{"compound": "interstitial H near the Al2O3/In-terminated InP(001) interface", "system": "0.7 Å into the amorphous Al2O3 from interface 2, the lower cation-terminated (001) face of InP against Al2O3, bonded to 1 O at charge +1, bonded to 1 In at charge -1", "method": "HSE06", "remark": "one site in one model; one charge is only metastable; includes a wider rearrangement of the stack; the H stays a proton, with its electrons on the stack's own atoms; its depth differs with its charge; this method missed its lab check", "transition level above valence band of InP (+1/0) [eV]": 2.54, "transition level below conduction band of InP (+1/0) [eV]": -1.22, "transition level above valence band of amorphous Al2O3 (+1/0) [eV]": 3.88, "transition level below conduction band of amorphous Al2O3 (+1/0) [eV]": 1.56}